{"compound": "Zr2N2BrI", "space_group": "Pmm2, #25", "method": "r²SCAN+D3(BJ)", "volume [Å³ per atom]": 22.9}